Computed values

formula	symmetry	system	method	remark	result	measured
oxygen interstitial defect in amorphous In-Ga-Zn oxide of metal composition In:Ga:Zn = 1:1:2	-	at a site where it rests at charge 0 as a peroxide ion, with O bonded to Zn at 1.96 Å, In at 2.16 Å, and O bonded to Zn at 2.00 Å, Zn at 2.25 Å	HISS	a learned potential made the glass; not checked against measurements, and a related check on crystals missed; one site in one model	transition level below conduction band (0/-2) 1.25 eV; transition level above valence band (0/-2) 2.22 eV	-
a Si dangling bond (backed by three O) near the interface of SiO2 on Si(001) (model 2)	-	2.6 Å into the amorphous SiO2 from interface 1, total charge 0, reaction: Si-H + H2O → Si-OH + H2	HSE06 + transition-state theory with a kT/h prefactor	one path at one site in one model; not checked against measurements	log10 of the zero-point-corrected forward rate per second (at 125 °C) -9.2; log10 of the zero-point-corrected forward rate per second (at 400 °C) 0.0	-
a-InGaO (In:Ga = 3:1)	-	O atom (bonded to 4 In; 2.67 Å from the defect) at interstitial H (charge -1; as H on metal; nearest metals In at 1.9 Å, In at 2.0 Å, Ga at 2.8 Å, Ga at 3.2 Å and In at 3.4 Å)	DFT-r2SCAN	such values missed their lab check; a learned potential made the glass; usually not the lowest form at this charge	quadrupole coupling C_Q of ¹⁷O 2.42 MHz; field-gradient asymmetry η 0.43	-
a-Si<sub>3</sub>N<sub>4</sub> with 4.3 NH<sub>2</sub> sites and 4.3 NH sites per nm² of surface	-	N atom (bonded to 2 C and Sn, and to Si of the surface) of intact adsorbed Sn(NMe2)4, coverage 0.86 per nm²	r2SCAN+rVV10	one small patch, and a learned potential made the glass; the surface is metastable, as it has a lower form; partly dissociated, with a bond stretched by over 18%; a bond of the surface opens	bond length N-C 1.48 Å; bond length N-Sn 2.40 Å; bond length N-Si (to the surface) 1.83 Å; height above the adsorbate-free surface's top heavy atom 0.3 Å	-
elementary step AlCl4* → AlCl3* + Cl* at the Al/Ni-terminated (110) surface of NiAl	-	-	optB88-vdW//rev-vdW-DF2	this method puts whole depositions too far uphill	reaction energy (each species adsorbed separately) -0.30 eV	-
Ni2Al3	P-3m1	-	PBEsol on rescaled r2SCAN geometries	-	energy of formation -0.62 eV/atom	formation enthalpy = -67.5 kcal/mol, or -0.585 eV/atom (298 K)
one N2 molecule on free-standing graphene with a divacancy whose 4 rim atoms are replaced by O	-	-	transition-state theory on rev-vdW-DF2 on r2SCAN+rVV10 geometries	not checked against measurements; rough, by a factor of ten or more; no tunnelling	log10 of the rate of crossing the barrier through the sheet in s⁻¹ (per opening, from the gas at 1 bar, 25 °C) -72.7; log10 of the rate of crossing the barrier through the sheet in s⁻¹ (per opening, from the gas at 1 bar, 400 °C) -29.7	-
amorphous oxide with a metal composition of In:Ga:Zn = 3:1:1	-	O atom (bonded to 1 In, 1 Ga and 2 Zn; 2.54 Å from the defect) at an O vacancy holding one H (charge +1; as H on metal; the missing O was bonded to 1 In and 3 Zn; nearest metals Zn at 2.0 Å, Zn at 2.1 Å, Zn at 2.4 Å, In at 2.5 Å and In at 3.0 Å)	LAK on r2SCAN geometries	such values missed their lab check; a learned potential made the glass	quadrupole coupling C_Q of ¹⁷O -2.89 MHz	-
Si nitride Si-N scission by HCl (Si(NH<sub>2</sub>)<sub>3</sub>-NHSiH<sub>3</sub> cluster, aqueous phase)	-	3 further explicit waters, etchant at 1 mol/L, its parts already together, associative path	LC-ωPBE-D3(BJ)/SMD//B3LYP-D4	this method missed its lab check	Gibbs energy of the reactant complex relative to the separated reactants (25 °C) -35.9 kJ/mol; Gibbs energy of the first transition state relative to the separated reactants (Si-Cl forms, 25 °C) 31.0 kJ/mol; Gibbs energy of the intermediate relative to the separated reactants (adduct, 25 °C) 22.1 kJ/mol; Gibbs energy of the second transition state relative to the separated reactants (Si-N breaks, 25 °C) 28.6 kJ/mol; Gibbs energy of the product complex relative to the separated reactants (25 °C) -46.5 kJ/mol	-
reduced-density amorphous InGaZnO<sub>4</sub> (ρ = 4.75 g cm⁻³)	-	H atom (neighbours Ga at 1.54 Å (which has 3 O); nearest O at 2.80 and 2.81 Å) at interstitial H (charge -1; as H on metal; nearest metals Ga at 1.5 Å, Ga at 3.6 Å, Ga at 3.6 Å and Zn at 3.9 Å)	HSE06 on r2SCAN geometries	such values missed their lab check, which had only other elements; a learned potential made the glass; usually not the lowest form at this charge	quadrupole coupling C_Q of ²H 0.079 MHz; field-gradient asymmetry η 0.01	-
bare Cu(111) surface	-	(dimethylamino)trimethylsilane adsorbed, 0.88 nm² cell, gas at 10 Pa	transition-state theory on r2SCAN+rVV10	-	log10 of the equilibrium fractional coverage by the intact molecule, ignoring reactions (250 °C) -5.4	-
BH<sub>2</sub>N(CH<sub>3</sub>)<sub>2</sub> adsorbed on the Mo (110) facet	-	-	RPBE//rev-vdW-DF2	the same calculation in rev-vdW-DF2 missed its lab check	adsorption energy (negative if bound) -1.35 eV; formation energy (against BH3(g), NH3(g), CH4(g) and H2(g)) -0.63 eV	-
SbCl<sub>5</sub> in the solid state	-	molecular crystal, space group C2221	r2SCAN-D4//rev-vdW-DF2	the same calculation in rev-vdW-DF2 missed its lab check on differences between like compounds	static sublimation energy (no vibrations) 54.9 kJ/mol; sublimation enthalpy at 298 K 50.0 kJ/mol; D4 dispersion part of the static sublimation energy 36.0 kJ/mol	-
wet-etch step in which aqueous OH⁻ cleaves Ge(OH)<sub>3</sub>-H at the Ge-H bond	-	3 further explicit waters, etchant at 1 mol/L, associative path	DLPNO-CCSD(T)/CBS//B3LYP-D4 plus ωB97M-V/SMD solvation	this method missed its lab check	Gibbs energy of the reactant complex relative to the separated reactants (25 °C) 4.1 kJ/mol; Gibbs energy of the first transition state relative to the separated reactants (Ge-O forms and H transfer, 25 °C) 39.5 kJ/mol; Gibbs energy of the first intermediate relative to the separated reactants (adduct, 25 °C) 16.0 kJ/mol; Gibbs energy of the second transition state relative to the separated reactants (Ge-H breaks, 25 °C) 104.0 kJ/mol; Gibbs energy of the second intermediate relative to the separated reactants (with the bond broken and a new group on the center, 25 °C) 90.3 kJ/mol; Gibbs energy of the third transition state relative to the separated reactants (H transfer, 25 °C) 89.6 kJ/mol	-
Si	-	interstitial H atom next to an interstitial Fe atom, charge +2, spin 3/2, about Cs symmetry, nucleus: Si with 4 Si at 2.36 to 2.41 Å and 1 Fe at 2.77 Å, 2.77 Å from the atom with the most spin, mean of 2 alike	r2SCAN on HSE06 geometries	-	net spin on the atom (in its Voronoi cell) -0.003 electrons	-
monoclinic (P21/c) ZrO2 with Al on 12.5% of the cation sites and F on 6.25% of the anion sites	-	stress-free, one quasi-random Zr28Al4O60F4 cell	r2SCAN+rVV10	-	effective coordination number of Al 5.1; mean bond length of Al 1.879 Å; effective coordination number of Zr 6.4; mean bond length of Zr 2.128 Å; effective coordination number of O 3.2; mean bond length of O 2.090 Å	-
splitting of Co(CH<sub>2</sub>CHCH<sub>2</sub>)(CO)* into Co(CH<sub>2</sub>CHCH<sub>2</sub>)* + CO* on the mixed cobalt/silicon-terminated CoSi(100) surface	-	-	RPBE//rev-vdW-DF2	-	activation barrier from the adsorbed reactant 0.23 eV	-
La4CoCd	F-43m	r2SCAN structure	PBEsol + Boltzmann transport with a constant mean free path	the same calculation in r2SCAN missed its lab check	ordinary weak-field Hall coefficient at 295 K (negative if electron-like) -11.3 ×10⁻¹⁰ m³/C	-
aq. reaction producing SiF<sub>3</sub>(SiH<sub>3</sub>) + SiH<sub>4</sub> from HF + SiF<sub>2</sub>(SiH<sub>3</sub>)<sub>2</sub>	-	undissociated molecules at 1 mol/L in pure water, no explicit solvent	PBE0-D3(BJ)/SMD//B3LYP-D4	checked against only a few measurements; the continuum hydrates HF too weakly	Gibbs energy of reaction at 25 °C -135.7 kJ/mol	-
nitrogen-on-oxygen substitutional defect in In<sub>2</sub>O<sub>3</sub> (amorphous)	-	mean over sites	HSE06 (relaxed in HSE06)	a learned potential made the glass; not checked against measurements, and a related check on crystals missed	effective correlation energy U -0.18 eV	-
monoclinic Ga<sub>2</sub>O<sub>3</sub>	-	C-on-O substitution, charge +1, spin 1/2, on the O site with 3 Ga at a mean 1.87 Å, about Cs symmetry, nucleus: Ga with 3 O at 1.83 to 1.91 Å and 1 C at 1.97 Å, 1.97 Å from the atom with the most spin, mean of 2 alike	PBEsol on HSE06 geometries	this charge is never the stable one	quadrupole coupling eQVzz/h of ⁶⁹Ga -31.9 MHz; net spin on the atom (in its Voronoi cell) 0.017 electrons	-
magnesium impurity at the Σ5 (210)[001] symmetric tilt boundary in fcc iridium	-	1.21 solute atoms per nm²	DFT-r2SCAN	this method missed its lab check	segregation energy from its most stable site in bulk Ir (negative if bound) (most stable site) -0.52 eV	-
tetragonal (P42/nmc) ZrO2 with Ca on 3.12% of the cation sites and Ta on 6.25% of the cation sites	-	stress-free, one quasi-random Zr29Ta2CaO64 cell	DFT (LDA)	the same calculation in r2SCAN+rVV10 missed its lab check	energy relative to the polar Pca21 phase 2.5 meV per formula unit	-
amorphous In-Zn oxide (In:Zn = 1:1)	-	In atom (bonded to 6 O; 3.56 Å from the defect) at interstitial H (charge +1; as a hydroxyl; nearest metals Zn at 2.5 Å, In at 2.6 Å, In at 2.6 Å, Zn at 2.6 Å and Zn at 2.9 Å)	DFT-r2SCAN	not checked against measurements; a learned potential made the glass; includes a lasting rearrangement of the glass; without the cell's charged background, about 0.2 eV higher per unit of positive charge; with the core hole its sign may differ	initial-state In 1s binding-energy shift (relative to its element's mean in the defect-free film) -0.22 eV; initial-state In 1s binding-energy shift (relative to the same atom without the defect) -0.01 eV	-